Simulation summary

Calculations on Pd₉CuBi₂ [P4/mmm] with HSE06 yield a density of states within about 0.4 eV of the Fermi level of 0.435 states/eV per atom.
With PET-OMat-S (machine-learned potential), we obtain for Ir₂PtAl₃ [P4/mmm] an elastic constant C44 of 95.03 GPa, a Poisson's ratio (Hill average) of 0.322, a longitudinal speed of sound in a polycrystal of 4.956 km/s, a transverse speed of sound in a polycrystal of 2.538 km/s and an elastic Debye temperature of 350.4 K.
As measured, undoped BaO (Fm-3m) has a band gap of 3.8 eV. With TM, we obtain for Ce substituting for Ba in rock-salt BaO [Fm-3m] (25% Ce) (remark: doubtful: the moment doesn't fit the electron count, so bands are partly filled on this k-mesh) a calculated widest gap near the Fermi level of 1.744 eV and a calculated gap between filled and empty levels of 0.000 eV.
With HSE06, we obtain for a (11-20) film of CaNbB₄ (roughly 8 angstroms thick) a density of states within about 0.2 eV of the Fermi level of 0.303 states/eV per atom.
With HSE06, we obtain for a neutral Pᵢ center in Ga₃AlP₃Sb [Pmm2] (32-atom simulation cell) a calculated widest gap near the Fermi level of 1.197 eV and a calculated gap between filled and empty levels of 0.000 eV.
Calculations on Cr3Si-type V₃Pt with MACE-MPA-0 (machine-learned potential) yield a shear modulus (Hill average) of 86.24 GPa, a Young's modulus (Hill average) of 225.9 GPa, an elastic constant C11 of 322.2 GPa, an elastic constant C12 of 135.9 GPa, an elastic constant C44 of 81.91 GPa and a Poisson's ratio (Hill average) of 0.310.
Calculations on a neutral Pd-on-Si antisite in PtPdSi [P4/nmm] (24-atom cell) with r2SCAN yield a mean outward shift of the defect site's first shell of neighbours of 0.145 Å and a largest shift of a host atom of 0.371 Å.
Calculations on MnAl [Pm-3m] with r2SCAN (remark: doubtful) yield a net spin moment of the cell of 52.06 μB.
With r²SCAN+rVV10, we obtain for F substituting for O (site 4 of 7) in Na2ZrGe2O7 [P-1] (1 in 14) a net spin moment of the cell of 1 μB.
With PBEsol, we obtain for Ti₅Nb [Amm2] a density of states within about 0.2 eV of the Fermi level of 1.362 states/eV per atom, a shear modulus (Hill average) of 35.82 GPa, a Young's modulus (Hill average) of 97.94 GPa, a Poisson's ratio (Hill average) of 0.367, a longitudinal speed of sound in a polycrystal of 5.584 km/s and a transverse speed of sound in a polycrystal of 2.558 km/s.
Calculations on the (100) surface of CsLi2Sb [Pmmn] (9.5 Å film) with HSE06 yield an ionization potential of 3.62 eV.
With r2SCAN, we obtain for a Mn_Sc center in Sc₂V₂O₇ [C2/m] (1 of 6 replaced) a substitution energy of 4.35 eV.